DFT results

Ca4CuB3N6 [Im-3m] by r2SCAN+rVV10 => volume 12.8 A^3/atom
Ti5Os4 [R-3] by DFT (r2SCAN) => shear modulus of elasticity 126 GPa, E 321 GPa
Ta26SmC27 [No. 225] by DFT (r2SCAN) => volumetric mass density 14.12 g/cm3, electronic density of states at the Fermi level N(E_F) 0.295 per eV per atom
TiPb2O4(221) [No. 135] by DFT (r2SCAN) (remark: perhaps lowered by a distortion) => surface energy γ 0.50 J/m²
Ga3AsS3 [No. 9] by r2SCAN+rVV10 => calculated VBM–CBM gap 2.06 eV
GaCuLa2O6 [No. 14] by hybrid DFT (HSE06) => calculated minimum direct band gap 2.41 eV, bandgap calculated with spin–orbit coupling (SOC) 2.15 eV
AlVFe2 [No. 216], neutral Vac_Al, Al-rich growth conditions by DFT (r2SCAN) => energy of formation -0.01 eV
SrLi2GeO4 [No. 152] by DFT (r2SCAN) => volume 11.9 A^3/atom